Computed values

[harmonic transition-state theory on RPBE//rev-vdW-DF2] elementary step AlH2Br* → AlHBr* + H* on the Al-terminated (110) surface of γ-TiAl (remark: a bond is so stretched that an adsorbate may be little more than its pieces): log10 of the forward rate constant in s⁻¹ at 200 °C = 11.7, log10 of the forward rate constant in s⁻¹ at 300 °C = 11.9, log10 of the forward rate constant in s⁻¹ at 400 °C = 12.0
[HSE06] quartz (silica) in P3221, F interstitial paired with the H interstitial, most favourable atomic arrangement for each defect charge (remark: the supercell may bias an open shell's anisotropy; a charge isn't stable at this strain; not checked against measurements): ΔE_f (q = +1, E_F = E_VBM) at a hydrostatic volume change ΔV/V_0 = +1.5% = -22 meV, change in defect formation energy at +2% biaxial strain in the (001) plane for charge state +1, with the Fermi level at the VBM = 40 meV, change in defect formation energy at +1% strain under uniaxial stress along [100] for charge state +1, most favorable orientation, Fermi level at the VBM = -10 meV
[r²SCAN ΔSCF on r²SCAN+rVV10 geometries] clean Co(0001), surface Co atom (bonded to H and 9 Co; level with the adsorbate-free surface's top heavy atom; one of 3 alike) beside reacted SiH2I2 (split into SiH (on Co), H (on Co) and 2 × I (on Co)), adsorption density 1.19 nm⁻² (remark: its lab check passed, but had no case like this; its calibration, in a metal, may not carry over; other products may be lower; about the mean of a spin-split line): binding energy of the Co 2p3/2 photoemission line (zero at the Fermi level, calibrated using one measured line) = 778.36 eV
[HSE06] ferroelectric orthorhombic hafnium oxide, H interstitial paired with an O interstitial, most favourable atomic arrangement for each defect charge (remark: not checked against measurements): (−3/−1) defect level above the top of the valence band = 4.29 eV, linear pressure coefficient of ε(-1/-3) − E_VBM = 5 meV/GPa, pressure coefficient of E_C − ε(-1/-3) = 4 meV/GPa
[PBE0-D3(BJ)/SMD//B3LYP-D4 with no outer waters] anation of [IrCl4(H2O)2]⁻ by Cl⁻ to [IrCl5(H2O)]²⁻ in aqueous media (leaving group H2O) (remark: the same calculation in ωB97M-V/SMD missed its lab check; the method's mean absolute error on like measurements is 8.8 log units): base-10 logarithm of the binding constant K at 25 °C = 4.0
[r²SCAN+rVV10//rev-vdW-DF2] reaction Al(C2H5)(acac)* → Al(acac)* + C2H5* on Al/Co-terminated CoAl(110), acac: acetylacetonate (remark: this method puts whole depositions too far uphill; the program warned about an electronic state; the slab's lower magnetic state isn't used): reaction energy for separately adsorbed reactants and products = 0.14 eV
[harmonic transition-state theory on rev-vdW-DF2] elementary step Mo(PF)* + * → Mo* + PF* on Mo(110) (remark: this method missed its lab check on barriers): log10 of the forward rate constant in s⁻¹ at 200 °C = 4.5, log10 of the forward rate constant in s⁻¹ at 300 °C = 5.9, log10 of the forward rate constant in s⁻¹ at 400 °C = 6.9, log10(k_rev/s⁻¹) at 300 °C, per site at unit coverages = 6.0
[r²SCAN+rVV10] free-standing (001) slab of polar orthorhombic (Pca21) Hf0.5Zr0.5O2 with 6 cation layers, polar axis c, Hf and Zr in alternate planes, with 1 × (3 O replaced by 2 N) on each face per 26 Å² cell, faces named by its polarization as cut (remark: not checked against measurements; the film left that phase as it relaxed, and what it became depends on the search): d_1,2 (cation layers numbered from the P+ surface) = 2.272 Å, d_2,3 (cation layers numbered from the P+ surface) = 2.812 Å, d_3,4 (cation layers numbered from the P+ surface) = 2.319 Å, d_4,5 (cation layers numbered from the P+ surface) = 2.809 Å, d_5,6 (cation layers numbered from the P+ surface) = 2.244 Å
[r²SCAN on r²SCAN+rVV10 geometries] Si(100)-(2×1), with one H on each dimer atom, Ga atom (in Cl3Ga; bonded to 3 Cl, and to Si of the surface) of reacted GaCl3 (inserted into a surface Si-Si bond), coverage 0.85 per nm² (remark: other products may be lower): Bader effective charge of gallium in the ground state = 1.09 e, Bader charge on core-ionised Ga, counting the hole's positive charge = 1.07 e, Bader electrons gained by the adsorbate upon core-hole creation (overestimates the charge transfer) = 0.67
[r2SCAN] amorphous InGaZnO4 quenched at 3 K/ps, Zn atom (bonded to 4 O; 2.16 Å from the defect) at an O vacancy holding two H (charge 0; as two H on metals; the missing O was bonded to 2 In and 1 Zn; nearest metals In at 2.0 Å, In at 2.1 Å, Zn at 2.2 Å, Ga at 2.9 Å and Zn at 3.3 Å) (remark: such values missed their lab check; a learned potential made the glass; the sign means little, as η is near 1): ⁶⁷Zn quadrupole coupling C_Q (eQV_zz/h) = 30.2 MHz, electric field gradient asymmetry parameter = 0.92
[HSE06] wurtzite ZnO in P63mc, K on Zn's site, in its lowest form at each charge (remark: not checked against measurements): min eig(P_ij), elastic dipole tensor, q = -1, E_F − E_VBM = 0 (positive for expansion) = 10.9 eV, middle of the three eigenvalues of the elastic dipole P, charge state q = -1, Fermi level pinned at the VBM, P > 0 for expansion = 11.3 eV, largest elastic dipole eigenvalue at charge -1, Fermi energy at the valence-band maximum (positive if the lattice expands) = 11.3 eV
[DLPNO-CCSD(T)/CBS//B3LYP-D4 plus ωB97M-V/SMD solvation] Si-Si scission by OH⁻(aq) (Si model cluster: Si(OH)3-SiH2OH), extra explicit waters: 3, etchant: 1 M, mechanism: associative (remark: this method missed its lab check; the change with temperature is unreliable): log10 of the Eyring rate constant per bond (s⁻¹) at 80 °C and 1 M etchant = 5.4
[r²SCAN-D4//ωB97X-D3(BJ)] gas-phase dissociation Si(OH)(OEt)2 → Si(OH)(OEt) + OEt (remark: not checked against measurements; a structure keeps a stray imaginary mode): bond dissociation energy (BDE) at 0 K = 2.88 eV
[HSE06] m-zirconia, Zr vacancy, charge -3, spin 1/2, about C1 symmetry, nucleus: O with 4 Zr at 2.18 to 2.30 Å and 1 O at 2.20 Å, 2.2 Å from the atom with the most spin (remark: this charge is never the stable one): isotropic ¹⁷O hyperfine constant A_iso = -57.7 MHz, A_dip(¹⁷O) (A∥ = A_iso + 2A_dip) = -33.6 MHz, C_Q(¹⁷O) = -2.93 MHz, asymmetry parameter η = 0.13, Voronoi spin population of the atom = 0.200 electrons, PAW-sphere s spin population of the atom = 0.008 electrons
[LAK on r²SCAN geometries] amorphous indium gallium zinc oxide with an atomic ratio of In:Ga:Zn = 4:2:3, In atom (bonded to 5 O; 2.26 Å from the defect) at an O vacancy holding two H (charge +2; as one H on metal and a hydroxyl; the missing O was bonded to 3 In; nearest metals In at 2.0 Å, In at 2.2 Å, In at 2.2 Å, Ga at 3.0 Å and Zn at 3.1 Å) (remark: such values missed their lab check, which had only other elements; a learned potential made the glass): C_Q(¹¹⁵In) = 196 MHz
[ωB97M-V//ωB97X-D3(BJ)] gas-phase dissociation HfMe4⁺ → HfMe3 + CH3⁺ (remark: not checked against measurements): D(0 K) = 4.52 eV
[HSE06 (partly with r²SCAN force constants) + T-matrix and Boltzmann transport] cubic BAs in F-43m, Al on B's site, neutral, 1e20 defects/cm³, 300 K, relaxation-time approximation (remark: the same calculation in r2SCAN missed its lab check): vibrational frequency below which modes carry 50% of the phonon heat flux = 3.3 THz, phonon MFP Λ at κ_cum/κ_L = 50% = 280 nm
[PBEsol] Hf0.5Zr0.5O2:Mg (Pca2₁, 3.12% cation-site substitution, 1.56% of O sites vacant for charge balance), film orientation (111), 0% biaxial strain, Zr16Hf15MgO63 simulation cell, one quasi-random structure (remark: not checked against measurements): mean static relative permittivity at constant strain = 24.3, static dielectric constant perpendicular to the film plane at constant strain = 24.5, mean optical dielectric constant = 5.25, static k value along the long a-axis at fixed strain = 21.1, constant-strain static dielectric constant, b-axis component = 26.2, ε_33^S (static, polar axis c) = 25.5
[harmonic transition-state theory on RPBE//rev-vdW-DF2] SiN(C(CH3)(NCH3))(CH3)* → Me-amd* + Si* on Ir(111), Me-amd: N,N'-dimethylacetamidinate: log10 of the forward rate constant in s⁻¹ at 200 °C = 7.3, log10 of the forward rate constant in s⁻¹ at 300 °C = 8.2, log10 of the forward rate constant in s⁻¹ at 400 °C = 8.9, log10(k_rev/s⁻¹) at 300 °C, per site at unit coverages = 7.6
[optB88-vdW//rev-vdW-DF2] reaction BC* → B* + C* on Si-terminated IrSi(011) (axes b < a < c) (remark: not checked against measurements; the surface itself rearranges): reaction energy for separately adsorbed reactants and products = 1.14 eV
[r²SCAN-D4//ωB97X-D3(BJ)] gas-phase electron-impact dissociative ionization Sb(SH) + e⁻ → SH⁺ + Sb + 2e⁻ (remark: not checked against measurements): thermochemical reaction threshold ΔE(0 K) = 12.81 eV
[r²SCAN ΔSCF on r²SCAN+rVV10 geometries] distorted cubic TaN(100) without adsorbates, O atom (in CO; bonded to C, and to Ta of the surface) of reacted CO (turned into CNO (with N from the slab, on Ta)), adsorption density 0.65 nm⁻² (remark: its lab check passed, but had no case like this; the thin slab distorts; the surface is metastable, as it has a lower form; includes a rearrangement of the slab; the slab is probably too thin, so it may be 0.4 eV off; other products may be lower): binding energy of the O 1s photoemission line (zero at the Fermi level, calibrated using one measured line) = 533.71 eV
[PBEsol on HSE06 geometries] HfO2 on SiO2/Si(110), interstitial H (charge -1; 2.3 Å into the amorphous SiO2 from the SiO2/HfO2 interface nearest the channel's lower face; nearest its centre are H at 0.0 Å, H at 0.7 Å and O at 2.6 Å) in a stack (remark: atoms' shifts narrowly missed their lab check; one small model of the interface; a bond of the stack has broken): defect-induced initial-state Hf 4f core-level shift for one atom 3.6 Å from the defect center = -0.03 eV, defect-induced initial-state Si 2p core-level shift for one atom 3.7 Å from the defect center = -0.06 eV, defect-induced initial-state Hf 4f core-level shift for one atom 3.8 Å from the defect center = -0.03 eV, defect-induced initial-state O 1s binding-energy shift for one atom 3.8 Å from the defect center (lower-valued of 2 site types at that distance) = -0.14 eV, initial-state ΔBE(O 1s) due to the defect (single atom, higher ΔBE of 2 site types 3.8 Å from defect center) = -0.05 eV, defect-induced initial-state Si 2p core-level shift for one atom 3.8 Å from the defect center = -0.98 eV
[r²SCAN+rVV10 with HSE06 band edges] α-GeSe in Pnma, interstitial Ni (remark: a lower state may be missing; a further charge may be stable; a charge may not be stable): most positive stable charge = 2 e